- ordered In<sub>0.5</sub>Al<sub>0.5</sub>P (P-4m2), O incorporated on the P sublattice (OP): r²SCAN with HSE06 band edges (remark: such peaks were too low in GaN; this method missed its lab check on levels) luminescence peak if a centre of charge +1 captures an electron radiatively 0.70 eV